Computed values

We ran r²SCAN on HSE06 geometries on Si on Ga's site next to interstitial O in β-Ga2O3 in C2/m (charge 0, spin 1/2, on the Ga site with 4 O at a mean 1.84 Å, about C1 symmetry) (remark: this charge is never the stable one) and found that its total net spin on gallium atoms is -0.01 electrons, its total net spin on oxygen atoms is 1.03 electrons and its total net spin on silicon atoms is -0.01 electrons.
We ran r²SCAN+rVV10 on a rearranged configuration of F-bearing a-HfO2 after F-for-O substitution (2.5 O nm⁻², 2 F per O) (1.20 nm² slab cell) (remark: a rebuilt layer, which a real surface needn't reach; one patch of a glass that a learned potential made; the slab may be too thin) and found that its mean net atomic charge (Bader) before modification, surface Hf that gains 2 added F neighbours is 2.71 e, its Q_Bader (mean, after modification) of surface Hf bonded to 2 added F is 2.77 e, its ⟨d⟩ before modification (intact back bonds to F and O, surface Hf receiving 2 added F) is 2.104 Å and its mean interatomic distance along the retained back-bonds between surface Hf bound to 2 newly introduced F and its F and O neighbours, following modification is 2.111 Å.
We ran r²SCAN-D4//ωB97X-D3(BJ) on the electron-induced dipolar dissociation of gaseous SbO(OH)2 into SbO(OH)⁺ and OH⁻ (remark: not checked against measurements) and found that its thermodynamic threshold energy at 0 K is 9.97 eV.
We ran RPBE on rescaled r²SCAN geometries (VASP) on substitutional Te on the Au site at the (111) intrinsic stacking fault in Au in No. 225 (vs. its position in the bulk host) (remark: not checked against measurements) and found that its site energy at 1.2 Å from the fault center (hexagonal stacking) is -0.112 eV and its E_seg (cubic stacking, 3.6 Å from the fault midplane) is -0.057 eV.
We ran r²SCAN+rVV10 on bis(tert-butylimido)bis(dimethylamido)molybdenum adsorbed on a full inhibitor layer of bis(dimethylamino)dimethylsilane (bound by SiMe2(NMe2)2 → SiC6H17N2* + ½ H2; 2.0 per nm²), less one molecule per cell, on bare Mo(110) (1.54 nm² cell) (remark: not checked against measurements; the inhibitors move aside, over an unknown barrier) and found that its molecular ΔE_ads (negative for binding) is -1.52 eV.
We ran ωB97M-V//r²SCAN+rVV10 on the ligand transfer F* + Al(CH3)3 → CH3* + AlF(CH3)2, which hands CH3 to a top Al atom (originally bonded to 5 F) on glassy AlF3 (1.39 nm² slab cell) (remark: not checked against measurements; one site of one small amorphous model) and found that its energy of adsorption before the reaction step (negative if bound) is -1.09 eV, its E_rxn, isolated reactants to isolated products is -0.26 eV, its reaction energy with products still adsorbed, relative to the separated reactants is -1.50 eV and its desorption energy (E_des) of the gas-phase product is 1.25 eV.
When the reaction PH2* → PH* + H* on Ni/Si-terminated NiSi(010) (axes b < a < c) is calculated with RPBE//rev-vdW-DF2 (remark: not checked against measurements), the surface reaction energy ΔE, each adsorbate in its own cell is -0.55 eV.
We ran r²SCAN + T-matrix and Boltzmann transport on B on Ga's site in ZnInGaO4 in R3m (ordered model, charge +2, B relaxed off the site, no free-carrier scattering, 1e20 defects/cm³, averaged over directions) (remark: this method missed its lab check on dopants that give free carriers; the defect's scattering is probably a little low; the real, disordered material conducts heat much less well) and found that its lattice contribution to the thermal conductivity at 200 K is 24.4 W/mK, its lattice contribution to the thermal conductivity at 400 K is 12.5 W/mK and its lattice contribution to the thermal conductivity at 600 K is 8.65 W/mK.
We ran r2SCAN meta-GGA on an O atom (neighbours Ga at 1.98 Å (which has 5 O), In at 2.19 Å (5 O), Ga at 2.20 Å (6 O), In at 2.32 Å (4 O); 2.22 Å from the defect) at an O vacancy (charge +1; the missing O was bonded to 2 In and 1 Ga; nearest metals Ga at 1.9 Å, In at 2.1 Å, In at 2.4 Å, Ga at 3.0 Å and Ga at 3.4 Å) in amorphous In-Ga oxide (In:Ga = 1:2) (remark: a learned potential made the glass; this form is never the stable one in HSE06) and found that its s-orbital spin population in the atom's PAW sphere is 0.006 electrons and its l = 1 projected spin population in the atom's PAW augmentation sphere is 0.057 electrons.
When a Zn atom (bonded to 4 O; to 5 O without the defect; 2.12 Å from the defect) at an O vacancy (charge 0; the missing O was bonded to 1 In and 3 Zn; nearest metals Zn at 1.7 Å, Zn at 1.8 Å, Zn at 2.1 Å, In at 2.2 Å and Zn at 2.9 Å) in amorphous oxide of In and Zn in the atomic ratio 1:5 is calculated with HSE06 on r²SCAN geometries (remark: such values missed their lab check; a learned potential made the glass; it may ionize in a larger cell), the ⁶⁷Zn quadrupole coupling C_Q (eQV_zz/h) is 28.0 MHz.
When a Si vacancy with added H near the interface of SiO2 on the polar faces of 4H-SiC (at a depth of 3.2 Å in 4H-SiC, measured from interface 1 between its Si face (0001) and SiO2) is calculated with HSE06 hybrid DFT (remark: one site in one model; the defect moves or rebonds away from this site; this method missed its lab check), the isotropic 29Si hyperfine parameter at the most spin-polarized atom in charge state +2 is -15.5 MHz.
We ran r2SCAN meta-GGA on a Ni-on-Be substitution in α-BeO and found that its closest nickel–oxygen distance, charge state +2 is 1.80 Å, its magnitude of the Ni displacement from its lattice site for defect charge +2 is 0.27 Å, its closest nickel–oxygen distance, charge state +1 is 1.80 Å, its magnitude of the Ni displacement from its lattice site for defect charge +1 is 0.05 Å, its closest nickel–oxygen distance, charge state 0 is 1.87 Å and its magnitude of the Ni displacement from its lattice site for defect charge 0 is 0.12 Å.
When (cyclopentadienyl)tris(dimethylamido)hafnium adsorbed on bare Cu(111) slab (in-plane cell area 0.88 nm²) is calculated with rev-vdW-DF2//r²SCAN+rVV10 (remark: this method missed its lab check on desorption; crowded by its periodic images), the molecular ΔE_ads (negative for binding) is -0.80 eV.
When the gas-phase reaction AlCl2(NEtMe) → AlCl2(NHMe) + C2H4 is calculated with CCSD(T)//PBE0-D3(BJ) (remark: not checked against measurements), the ΔH‡ (298 K), one step is 313.7 kJ/mol.
When an isolated pair of neutral Hf and Os atoms (lowest electronic state found, classical scattering by the repulsive part of the potential, Os striking Hf at rest, by laboratory energy) is calculated with scalar-relativistic r²SCAN (remark: not checked against measurements), the elastic stopping cross section at 207 eV is 509 eV Å², the elastic stopping cross section at 620 eV is 1060 eV Å², the elastic stopping cross section at 2066 eV is 2180 eV Å² and the elastic stopping cross section at 6197 eV is 3910 eV Å².
When C on Si's site next to interstitial Cr in diamond cubic Si in Fd-3m (charge 0, spin 2, about Cs symmetry, nucleus: Si with 4 Si at 2.31 to 2.39 Å and 1 Cr at 2.57 Å, 2.57 Å from the atom with the most spin) is calculated with r²SCAN on HSE06 geometries, the net spin within the atom's Voronoi cell is 0.035 electrons.